First-principles data

Crystal  Symmetry  System  Method  Result
NbWSe4  Pm  -  HISS+SOC  density of states within about 0.4 eV of the Fermi level 0.303 states/eV per atom
V2WMoS8  P3m1  neutral V interstitial, 36-atom cell  BEEF-vdW  density of states within about 0.4 eV of the Fermi level 0.420 states/eV per atom; spin polarisation near the Fermi level -7.06 %; net spin moment of the cell 4.559 μB; largest spin moment on one atom 1.850 μB